Computed values

r2SCAN+U gives Ac3CoMn2O9 (space group P-3m1) a cell volume per atom of 12.3 Å³ per atom. r2SCAN meta-GGA gives Y<sub>2</sub>CuZn intermetallic (space group Fm-3m) an Y 4d partial density of states at the Fermi level per eV per Y atom of 0.89, a Cu 3d partial density of states at the Fermi level per eV per Cu atom of 0.13 and a Zn 3d partial density of states at the Fermi level per eV per Zn atom of 0.010. r2SCAN meta-GGA gives La<sub>3</sub>TeO<sub>6</sub>Cl<sub>3</sub> (space group P6<sub>3</sub>/m) a theoretical SOC-corrected minimum direct gap of 3.53 eV. r2SCAN+rVV10 gives K<sub>3</sub>FeS<sub>3</sub> (potassium iron sulfide) (space group P2<sub>1</sub>/c) a linear pressure coefficient of E<sub>g</sub> of -9.8 meV/GPa, a theoretical hydrostatic deformation potential of the gap (dE_g/dlnV) of 0.22 eV, a theoretical direct-gap volume deformation potential a<sub>V</sub> of 0.22 eV, a logarithmic volume derivative of the magnetic moment of 0.09 and an incompressibility K of 22.6 GPa. r2SCAN+U predicts that Li<sub>2</sub>UPuBr<sub>8</sub> (lithium uranium plutonium bromide) (space group P2/m) has an energy above hull (E<sub>hull</sub>) of 52 meV atom⁻¹ and a ρ<sub>calc</sub> of 4.91 g/cm3. r2SCAN+U predicts that NaMnP<sub>2</sub>O<sub>7</sub> (space group P2<sub>1</sub>) has a Mn quadrupolar coupling constant C<sub>Q</sub> (absolute value) of 36.2 MHz and a highest nuclear quadrupole resonance frequency of manganese of 10.8 MHz. r2SCAN+rVV10 shifted to the HSE06 gap predicts that AgMg2InTe4 (space group I-42m) has a n(0) of 2.57, an ion-clamped dielectric constant of 6.59, an index of refraction at 589 nm of 3.00, a long-wavelength refractive-index anisotropy of 0.028, a birefringence at a wavelength of 589 nm of 0.066 and a lowest photon energy with direct absorption coefficient α<sub>dir</sub> ≥ 1 μm⁻¹ of 2.08 eV. r2SCAN meta-GGA gives LaAuAsO (space group P4/nmm) a DOS at the Fermi level (SOC included) of 0.58 per eV per atom. r2SCAN meta-GGA predicts that the 121Sb Mössbauer spectrum of Cu<sub>2</sub>Fe<sub>3</sub>Sb(PO<sub>4</sub>)<sub>6</sub> (space group P1) has a δ(Sb) relative to InSb of 9.44 mm/s, a nuclear quadrupole coupling constant of antimony of 1.48 mm/s, a principal component of the electric field gradient at the antimony site of -3.38 ×10²¹ V/m² and a quadrupole asymmetry parameter for antimony of 0.41. r2SCAN meta-GGA predicts that Fe<sub>2</sub>AuAl intermetallic (space group P4mm) has an interband part of Im ε(ω) at a photon energy of 3 eV of 13 and an interband part of Im ε(ω) at a photon energy of 5 eV of 8.0. r2SCAN meta-GGA predicts that MnNiP (manganese nickel phosphide) (space group Pnma) has a logarithmic volume derivative of the magnetic moment of 0.97 and an incompressibility K of 135 GPa. HSE06 hybrid DFT gives monoclinic Y<sub>2</sub>WO<sub>6</sub> a theoretical minimum direct band gap of 4.89 eV, a bandgap calculated with spin–orbit coupling (SOC) of 4.81 eV and a theoretical SOC-corrected minimum direct gap of 4.81 eV.